Calculated properties

Within MS-PBEl, vanadium on the Mo site in Mo2TlNdO8 in #126 (1 out of 4) is found to have a net spin magnetic moment per cell of 5 μB and a largest local magnetic moment (spin contribution) of 2.450 μB.
A 2D sheet of Ge2Bi2S5 in #164 (2-layer slab) was studied in DFT (LDA), where its VBM depth below vacuum equals 5.92 eV.
Within r²SCAN+SOC, SnZn2Mg3 in #123 is found to have a D(E) averaged from about 0.2 eV below to about 0.2 eV above EF of 0.354 states/eV per atom.
Within DFT (LDA), the (100) surface of CaNi4Sb2 in P42/mnm (3.8 Å film) is found to have a WF of 4.58 eV.
Cu2CeSi2(100) in #139 (6.0 Å slab) was studied in DFT-PBEsol, where its γ_surf equals 1.84 J m-2.
The Cr_Cu^{0} defect in copper chromite in #227 (relative to the pure elements, supercell of 28 atoms) was studied in r²SCAN+rVV10, where its ΔEf equals -2.29 eV.
mercury sulfide in #136 was studied in r²SCAN+rVV10+SOC, where its calculated ε(lowest unoccupied) − ε(highest occupied) equals 0.018 eV.
Within PET-OMat-S (machine-learned potential), the (010) surface of Pd2Au3Sn2 in C2/m (7.0 Å film) is found to have a γ_surf of 0.86 J m-2.
The La_Ti defect (site 2 of 2) in titanium trialuminide in #139 (25% La-doped) was studied in vdW-DF3-opt1, where its D(E) averaged from about 0.4 eV below to about 0.4 eV above EF equals 0.439 states/eV per atom.
Al2B3As3Sb2 in #5 was studied in HSE12, where its D(E) averaged from about 0.4 eV below to about 0.4 eV above EF equals 0.015 states/eV per atom.
The Ca_Ba defect (site 1 of 2) in LaBa3Te4 in #65 (1 out of 12) was studied in DFT-r2SCAN, where its D(E) averaged from about 0.4 eV below to about 0.4 eV above EF equals 0.443 states/eV per atom.
The Hf_Ta defect in RuNb2Ta2 in #139 (1 out of 10) was studied in rev-vdW-DF2, where its D(E) averaged from about 0.4 eV below to about 0.4 eV above EF equals 0.682 states/eV per atom.
Within optB88-vdW, a neutral Mg-on-Ba antisite in Ba2MgAg7 in P-4m2 (30-atom cell) is found to have a D(E) averaged from about 0.4 eV below to about 0.4 eV above EF of 0.385 states/eV per atom.
AgCuAl3 in P-3m1 was studied in SevenNet-l3i5 (machine-learned potential), where its average volume per atom equals 16.9 Å3/atom.
The (001) surface of pyrite-type FeTe2 in Pa-3 (15.4 Å film) was studied in vdW-DF3-opt2, where its EA equals 4.75 eV.
The O_S defect (site 2 of 3) in CuLa3SiS7 in #173 (1 out of 14) was studied in DFT-r2SCAN, where its substitution energy E_sub equals -0.90 eV.
GaZr3N in #63 was studied in DFT-HSE06, where its calculated energy gap equals 0.00 eV.
Within SevenNet-0 (machine-learned potential), the V_Al^{0} defect (site 2 of 3) in Al6CuPt in #47 (relative to the pure elements, supercell of 32 atoms) is found to have a ΔEf of 0.69 eV.
Within DFT-PBEsol, a neutral Pd vacancy (site 3 of 5) in Sc3NbPd12 in P4/mmm (32-atom cell, from the pure elements) is found to have a ΔEf of 2.14 eV.
ZrMgSb in #139 was studied in PET-OMat-S (machine-learned potential), where its formation energy from the elements equals -0.50 eV/atom.
Within GAM, V3Cr2Ru in P4/mmm is found to have a calculated energy gap of 0.00 eV.
Within DFT-r2SCAN, the V_Te^{0} defect in Hf3Te in #1 (Hf-rich case, periodic cell with 32 atoms) is found to have a ΔEf of 1.61 eV.
Within DFT-HSE06, the V_O^{0} defect (site 4 of 5) in Sn2MgO5 in #36 (supercell of 32 atoms) is found to have an average outward movement of the atoms coordinating the defect site of -0.041 Å and a maximum change in position of a host atom of 0.223 Å.
Within DFT-r2SCAN, the K_La defect (next to 2 Ge and 1 In) in InLa4Ge in #11 (1 out of 16) is found to have an a of 6.039 Å, a lattice parameter b of 7.189 Å, a c of 9.028 Å, an average distance from the dopant site to its 3 nearest neighbors of 3.256 Å and a relative change in volume per atom of 1.187 %.
The As_Se defect (site 2 of 4) in a sheet of Mo2WSe4Te2 (1 out of 12) was studied in DFT-r2SCAN (remark: doubtful), where its WF equals 5.67 eV.
Within r²SCAN+D3(BJ), a 2D sheet of SnTaHfSe6 in #8 (layer number N = 1) is found to have a mean nearest-neighbour distance of 2.625 Å, a thickness d from the bottommost to the topmost atom of 3.197 Å, an a of 3.683 Å and a lattice parameter b of 19.77 Å.
Within HISS, a neutral Ge vacancy (site 2 of 5) in Ba7Al4Ge9 in Fmm2 (40-atom cell) is found to have a D(E) averaged from about 0.4 eV below to about 0.4 eV above EF of 0.296 states/eV per atom.
Within MS1, the (11-20) surface of RbNaPb2As2 in P3m1 (10.7 Å film) is found to have a calculated energy gap of 0.44 eV.
Within HISS, the Fe_Bi defect in BiSnTi4N2 in #187 (1 out of 4) (remark: doubtful) is found to have a net spin magnetic moment per cell of 3.295 μB.
The V_La^{0} defect in AgLa2Si3 in #187 (relative to the pure elements, supercell of 24 atoms) was studied in MACE-MPA-0 (machine-learned potential), where its ΔEf equals 4.04 eV.
Within DFT-HSE06, Bi2Ag3Rb2Cs in #166 is found to have an a of 6.608 Å, a c of 23.67 Å, a mass per unit volume of 5.817 g/cm^3, a mean nearest-neighbour distance of 3.235 Å and an average distance d_avg from Bi to the 3 nearest atoms of 2.799 Å.
Within DFT-PBEsol, AlAg8(100) in #139 (8.5 Å slab) is found to have a γ_surf of 1.20 J m-2.